* chromium manganese boride CrMnB2 in Amm2, #38: DFT (r2SCAN) highest magnetic moment on any atom 2.35 Bohr magnetons, magnetisation μ0M 0.00 T, modulus of the electron spin polarization P(EF) 0.00 %, magnetic energy difference ΔE = E_other − EFM (lowest-energy other order) -28 meV per magnetic atom
* Na3LiHf2S6 in C2/m, V on Hf's site: r²SCAN, against HSE06's band edges donor level below the CBM 2.26 eV, energy of the defect's acceptor level (E_VBM = 0) 1.21 eV, deepest defect transition level, from the nearer of the VBM and CBM 1.21 eV
* Gd2Ni3 in Cmce: DFT (r2SCAN) highest magnetic moment on any atom 7.16 Bohr magnetons, magnetisation μ0M 1.95 T, modulus of the electron spin polarization P(EF) 5 %, magnetic energy difference ΔE = E_other − EFM (lowest-energy other order) 17 meV per magnetic atom
* potassium copper zirconium sulfide K2Cu2ZrS4 in C2/m, #12: DFT (r2SCAN) magnetization M 0.00 μB per atom